At the G₀W₀@r2SCAN (with r2SCAN's spin-orbit coupling added) level, Cd2MgSe3 (Imm2) shows a calculated direct bandgap E_g,dir (G0W0 with SOC) of 2.49 eV and a smallest vertical gap minus band gap by single-shot GW including spin-orbit effects of 0.00 eV.
According to G₀W₀@r2SCAN (with r2SCAN's spin-orbit coupling added), BiLuO6Sr2 (P2_1/c) has a calculated direct bandgap E_g,dir (G0W0 with SOC) of 3.95 eV and a smallest vertical gap minus band gap by single-shot GW including spin-orbit effects of 0.20 eV.
At the G₀W₀@r2SCAN level, BPSi2 (I-42d) shows a calculated direct bandgap E_g,dir (G0W0 with SOC) of 1.07 eV and a smallest vertical gap minus band gap by single-shot GW including spin-orbit effects of 0.00 eV.
According to G₀W₀@r2SCAN, Ca3N3V (Cmcm) has a calculated direct bandgap E_g,dir (G0W0 with SOC) of 1.67 eV and a smallest vertical gap minus band gap by single-shot GW including spin-orbit effects of 0.00 eV.
According to G₀W₀@r2SCAN (with r2SCAN's spin-orbit coupling added), BaMgO8Si2Sr2 (P-3m1) has a calculated direct bandgap E_g,dir (G0W0 with SOC) of 8.04 eV and a smallest vertical gap minus band gap by single-shot GW including spin-orbit effects of 0.19 eV.
According to G₀W₀@r2SCAN (with r2SCAN's spin-orbit coupling added), BiInO4 (P2/c) has a calculated direct bandgap E_g,dir (G0W0 with SOC) of 1.17 eV and a smallest vertical gap minus band gap by single-shot GW including spin-orbit effects of 0.02 eV.
At the G₀W₀@r2SCAN (with r2SCAN's spin-orbit coupling added) level, spinel ZnIn2O4 (Fd-3m) shows a calculated direct bandgap E_g,dir (G0W0 with SOC) of 3.29 eV and a smallest vertical gap minus band gap by single-shot GW including spin-orbit effects of 0.04 eV.
According to G₀W₀@r2SCAN (with r2SCAN's spin-orbit coupling added), Br2SSr2 (P-3m1) has a calculated direct bandgap E_g,dir (G0W0 with SOC) of 6.19 eV and a smallest vertical gap minus band gap by single-shot GW including spin-orbit effects of 0.39 eV.
According to G₀W₀@r2SCAN (with r2SCAN's spin-orbit coupling added), BiTe3Y (R3m) has a calculated direct bandgap E_g,dir (G0W0 with SOC) of 0.38 eV and a smallest vertical gap minus band gap by single-shot GW including spin-orbit effects of 0.00 eV.
At the G₀W₀@r2SCAN (with r2SCAN's spin-orbit coupling added) level, NbO4Sn (Cm) shows a calculated direct bandgap E_g,dir (G0W0 with SOC) of 2.77 eV and a smallest vertical gap minus band gap by single-shot GW including spin-orbit effects of 0.38 eV.
According to G₀W₀@r2SCAN (with r2SCAN's spin-orbit coupling added), InSbSe (Pnma) has a calculated direct bandgap E_g,dir (G0W0 with SOC) of 1.52 eV and a smallest vertical gap minus band gap by single-shot GW including spin-orbit effects of 0.16 eV.
At the G₀W₀@r2SCAN (with r2SCAN's spin-orbit coupling added) level, Ca2CdSe3 (Cc) shows a calculated direct bandgap E_g,dir (G0W0 with SOC) of 3.76 eV and a smallest vertical gap minus band gap by single-shot GW including spin-orbit effects of 0.00 eV.